Hf2ZrN4 (No. 63), anion: N | r2SCAN meta-GGA | hydrolysis energy (forming NH3): -1.57 eV per H₂O
MgZn2Te3 (No. 44) | r2SCAN meta-GGA | volume: 30 A^3/atom
ThCoSn (No. 189) | r2SCAN meta-GGA | E_f: -0.4 eV per atom
LaNiIn4 (No. 63), (112) facet | r2SCAN meta-GGA (remark: on (112), S next to La and Ni, H to La) | H2S dissociation barrier relative to the adsorbed molecule at the r2SCAN level: 0.35 eV | ETS for H2S dissociation in r2SCAN: -0.593 eV
Ba2BiScO6 (No. 225) | HSE06 hybrid DFT | calculated minimum direct band gap: 3.49 eV
Cu2CdSiTe2S2 (Fmm2), (001) surface | r2SCAN meta-GGA (remark: may be polar) | surface energy γ: 0.7 J/m^2
MnFeCoNi (No. 216), (331) facet | r2SCAN meta-GGA | surface energy γ: 2.4 J/m^2
antiperovskite Ni3InN, (100) facet | r2SCAN meta-GGA (remark: on the NiIn side of (100), next to In and Ni) | N2 dissociation barrier relative to the adsorbed molecule at the r2SCAN level: 4.19 eV | r2SCAN activation energy for N2 dissociation from the gas phase: 3.67 eV | final-state energy for N2 dissociation onto adjacent sites (r2SCAN): 2.71 eV | ETS for N2 dissociation in r2SCAN: 3.669 eV
PtB (No. 166), N in an interstitial position (N_{i}) | r2SCAN meta-GGA | change in cell volume induced by one extra nitrogen atom: 13.7 Å³ | N-induced change in net cell magnetic moment (one atom added): 0.00 μ_B
Y7Ni4ScF32 (No. 8) | r²SCAN+U | calculated band gap including spin-orbit coupling: 5.03 eV
tetragonal BaWO4 | r²SCAN+rVV10 | modulus of elasticity in shear: 27 GPa | Young's modulus: 71 GPa
CdIn2S4 (No. 227) | r²SCAN+rVV10, without spin-orbit coupling, over all directions | effective mass of electrons: 0.15 m0; vs experiment: electron mass 0.18 m_e